Calculated properties

SnGe3SSe3 (space group Pm), at 1 GPa
functional: rev-vdW-DF2
effective mass of electrons: 0.21 mₑ

AlBN2 (space group R3m, #160), +2% biaxial strain parallel to (0001)
functional: DFT-r2SCAN
mean atomic volume: 8 Å^3/atom

ordered Hf0.25Ti0.75O2 (space group Cm, #8), +1.2% biaxial strain parallel to (001)
functional: DFT-PBE
calculated Eg^dir: 2.510 eV

OsGe (space group P213), -0.8% biaxial strain in the (111) plane
functional: DFT-PBEsol
strain energy: 2.500 meV/atom
avg. in-plane stress (+ = tension): -3.486 GPa

C54 TiGe2 (space group Fddd), +1.5% uniaxial strain along [010]
functional: DFT-PBEsol
D(E) averaged from about 0.2 eV below to about 0.2 eV above EF: 0.362 states/eV per atom
strain energy: 2.597 meV/atom
axial stress under uniaxial loading (tensile positive): 3.643 GPa

GeSi2O6 (space group C2, #5), +2.4% biaxial strain parallel to (001)
functional: DFT-PBEsol
distance from germanium to the furthest atom in its first coordination sphere: 1.742 Å
lattice strain perpendicular to the (001) planes: -0.769 %

PbSi5N8 (space group R-3m)
functional: GFN1-xTB (tight binding)
mean atomic volume: 10 Å^3/atom

CuBiO2 (space group P3m1, #156), pressurized to 16 GPa
functional: mBJ
effective mass of electrons: 0.66 mₑ

W2Re (space group Fmmm)
functional: DFT-PBEsol
minimum optical phonon frequency ω_min at the Γ point (imaginary modes negative): 96.99 cm^-1

WAs (space group I41md, #109), at the lattice parameters of NbAs
functional: DFT-PBEsol
D(E) averaged from about 0.2 eV below to about 0.2 eV above EF: 0.690 states/eV per atom
average band velocity magnitude at EF: 3.805 10⁵ m/s

LiBiO2 (space group R-3m, #166)
functional: DFT-r2SCAN
effective mass of electrons: 0.41 mₑ

In4P2AsSb (space group P-4m2, #115)
functional: MACE-MPA-0 (machine-learned potential)
elastic tensor component C44: 30.00 GPa
Voigt-Reuss-Hill Poisson ratio ν_VRH: 0.327
estimated Vickers hardness (empirical correlation): 3.231 GPa
longitudinal wave speed cL in a polycrystal: 4.060 km/s
polycrystalline transverse sound velocity: 2.060 km/s
elastic Debye temperature θD: 222.3 K